DFT results

## B3-type Al0.67Sc0.33N with Gd at 16.7% cation-site occupancy, σ = 0, single SQS configuration, Al24Sc16Gd8N48
HSE06 on r2SCAN+rVV10 geometries results
remark: this method missed its lab check; 4f levels left out
calculated band gap (counting any defect levels): 3.47 eV

## perovskite SrTiO3 with 1 La for Sr and 1 N for O in 4 formula units, lowest arrangement found, stress-free, space group P1
DD-PBE0 on r2SCAN+rVV10 geometries results
remark: not checked against measurements
calculated band gap: 2.41 eV

## rutile TiO2 with 2 Al_Ti and 1 V_O per 8-f.u. cell, most energetically favorable configuration examined, (101) film with +2% biaxial misfit strain, symmetry P1
HSE06 on r2SCAN+rVV10 geometries results
remark: not checked against measurements
calculated band gap: 3.77 eV

## B-doped tetragonal (P42/nmc) ZrO2 with B on 6.25% of cation sites and compensating vacancies on 1.56% of O sites, σ = 0, single SQS configuration, Zr30B2O63
DFT-HSE06 results
remark: not checked against measurements; the tetragonal cell is distorted, and is tetragonal only on average
calculated band gap (counting any defect levels): 5.38 eV

## PbTiO3 crystallized in a perovskite lattice, coherently strained (001) film, biaxial ε∥ = -2%, P4mm symmetry
DD-PBE0 on r2SCAN+rVV10 geometries results
remark: not checked against measurements
calculated band gap: 2.80 eV

## a 6-layer stack of MoS2 in AbA BcB AbA BcB AbA BcB stacking, sites lettered from the bottom, anions in capitals
HSE06 on r2SCAN+rVV10 geometries results
remark: not checked against measurements
calculated band gap: 1.49 eV

## polar o-HfO2 with 9.38% of the cations replaced by Co and 4.69% of the O sites left vacant as compensation, σ = 0, single SQS configuration, Hf29Co3O61
r2SCAN+rVV10 results
remark: not checked against measurements
calculated band gap (counting any defect levels): 1.35 eV

## sphalerite-type GaN with Ca and Ti occupying 4.17% and 4.17% of the cation sublattice, respectively, σ = 0, single SQS configuration, Ga44Ca2Ti2N48
DFT (LDA) results
remark: the same calculation in HSE06 missed its lab check
calculated band gap (counting any defect levels): 1.54 eV